First-principles data

Bi₄Sc₂Ag₅Li (C2/m, no. 12)
functional: PET-MAD-S 1.6 (machine-learned potential)
arithmetic mean of the Voigt and Reuss shear moduli: 18.23 GPa
E_Hill: 49.55 GPa
highest phonon frequency at q = 0 for the cell used in the calculation: 308.9 cm⁻¹
mixing energy relative to Li₃ScBi₂ and Ag₃ScBi₂ in the P3̄m1 structure: -11.60 meV atom⁻¹
Poisson's ratio from the Hill-averaged bulk and shear moduli: 0.359
aggregate compressional wave velocity VP: 3.030 km/s

In₂CdO₄ (I4₁/amd, no. 141), Na replacing Cd (Na_{Cd}), 1 out of 4
functional: PBEsol
substitutional energy: 0.99 eV

chalcopyrite SnZnP₂ (I4̄2d, no. 122), Ag replacing Sn (Ag_{Sn}), 1 out of 8
functional: SevenNet-0+D3(BJ) (machine-learned potential)
substitutional energy: 2.50 eV

Sc₄CNO₂(100) slab (I4/mmm, no. 139), 4.5 Å thin film
functional: vdW-DF-C09
remark: doubtful: it includes the strain energy of another functional's geometry
surface energy σ: 1.63 J m-2

MgYSc2Cu4 (R-3m), neutral Y-on-Mg antisite, 32-atom cell, from the pure elements
functional: r2SCAN
defect formation enthalpy ΔHf: 0.25 eV

NiBaO₂ (Cmcm, no. 63), Au replacing Ni (Au_{Ni}), 1 out of 8
functional: PBEsol
remark: doubtful
total spin magnetic moment of the cell: 0.334 μB
largest local spin magnetic moment μ_spin: 0.060 μB

Ba₂Ge₂AsP₃ (C2, no. 5)
functional: MACE-MPA-0 (machine-learned potential)
formation energy: -0.57 eV per atom

LaGe₂TaO₈ (I4̄, no. 82), Sr replacing La (Sr_{La}), 1 out of 4
functional: vdW-DF2
theoretical largest spacing between adjacent energy levels near the Fermi level: 3.217 eV
theoretical ε(lowest unoccupied) − ε(highest occupied): 0.000 eV

Hf3Co2Cu3 (P31m), Ir substituting for Co, 1 in 6
functional: PBEsol
substitutional energy: -0.48 eV

Ta6VRu (I4/mmm), Cu substituting for Ru, 1 in 4
functional: PBEsol
DOS near EF (about ±0.4 eV): 0.977 states/eV per atom

TiRb₂Cl₄Br₂(100) slab (I4/mmm, no. 139), 10.7 Å thin film
functional: HSE06
mean distance to the closest neighbouring atom: 2.629 Å
film thickness measured between the outermost atomic centers: 10.57 Å
shortest nearest-neighbor distance: 2.291 Å

Ca2TiPt3Si4 (P-4m2), neutral Ca vacancy, 30-atom cell, from the pure elements
functional: HSE06
remark: doubtful: it includes the strain energy of another functional's geometry
defect formation enthalpy ΔHf: 4.00 eV

Al₃GaIn₃As₇ (Imm2, no. 44)
functional: r2SCAN
theoretical largest spacing between adjacent energy levels near the Fermi level: 1.050 eV
theoretical ε(lowest unoccupied) − ε(highest occupied): 1.050 eV

PtRu₂Ti₃(101) slab (P4/mmm, no. 123), 8.8 Å thin film
functional: LDA
theoretical E_gap: 0.00 eV

Al₃Ag₄(112̄0) slab (R3m, no. 160), 7.3 Å thin film
functional: r²SCAN+D3(BJ)
theoretical E_gap: 0.00 eV

ReBe₂, slab model of the (101̄0) surface, ≈11-Å-thick layer
functional: LDA
WF: 4.82 eV

Ru₃TaSi₂(101) slab (P4/mmm, no. 123), 11.1 Å thin film
functional: EV93
theoretical E_gap: 0.00 eV

AgPt₇ (Fm3̄m, no. 225), neutral Pt vacancy (V_{Pt}) (next to 2 Ag and 10 Pt), cell size N_atoms = 32
functional: HISS
DOS near EF (about ±0.4 eV): 0.787 states/eV per atom

HfTa2MoC4 (C2/m)
functional: r²SCAN+SOC
remark: doubtful: it includes the strain energy of another functional's geometry
formation energy: -0.65 eV per atom

Ta5Re6Si (Cmmm)
functional: r2SCAN
volume per atom: 15.8 Å3/atom

AlAg₅(010) slab (Cmmm, no. 65), 12.1 Å thin film
functional: r2SCAN
surface energy σ: 1.04 J m-2

Hf₂AgCuK₂S₆ (Amm2, no. 38)
functional: PET-OMat-S (machine-learned potential)
arithmetic mean of the Voigt and Reuss shear moduli: 21.62 GPa
E_Hill: 54.41 GPa
highest phonon frequency at q = 0 for the cell used in the calculation: 328.8 cm⁻¹
Poisson's ratio from the Hill-averaged bulk and shear moduli: 0.258
aggregate compressional wave velocity VP: 3.674 km/s
vt (polycrystal): 2.097 km/s

InCa₃N₃(0001) slab (P6₃/m, no. 176), 12.5 Å thin film
functional: HSE06
electron affinity (EA): 2.85 eV

2H-CuYO₂(112̄0) slab, 3.5 Å thin film
functional: r2SCAN
electron affinity (EA): 2.15 eV

TaNb2N3 (P-3m1), neutral N vacancy (site 1 of 4), 48-atom cell, from the pure elements
functional: HSE06
remark: doubtful: it includes the strain energy of another functional's geometry
defect formation enthalpy ΔHf: 3.23 eV

PtCo₂W (P4/mmm, no. 123)
functional: PBEsol
volume per atom: 12.5 Å3/atom

Ru5Ni2 (R-3m), (11-20) surface, 5.3 Å film
functional: HSE06
theoretical E_gap: 0.00 eV

BiSc₅Se₄ (Immm, no. 71)
functional: SOGGA11
DOS near EF (about ±0.4 eV): 0.585 states/eV per atom

La5NO2SeS3 (Cm)
functional: SevenNet-0 (machine-learned potential)
arithmetic mean of the Voigt and Reuss shear moduli: 31.39 GPa
E_Hill: 81.18 GPa
highest phonon frequency at q = 0 for the cell used in the calculation: 472.2 cm⁻¹
mixing energy relative to La₅NO₂S₄ and La₅NO₂Se₄ in the C2/m structure: 6.778 meV atom⁻¹
Poisson's ratio from the Hill-averaged bulk and shear moduli: 0.293
aggregate compressional wave velocity VP: 4.384 km/s

Sc₂GeTe (R3̄m, no. 166), neutral Sc vacancy (V_{Sc}), 28-atom cell, chemical potentials of the pure elements
functional: MACE-MPA-0 (machine-learned potential)
defect formation enthalpy ΔHf: 3.31 eV

Sn₂BO₃Br (P321, no. 150)
functional: HSE06
me*: 0.76 m_e

LaY5Ta2O14 (P1), close pair
functional: SCAN+rVV10
remark: doubtful: it includes the strain energy of another functional's geometry
pair interaction energy (negative = attractive): 0.658 eV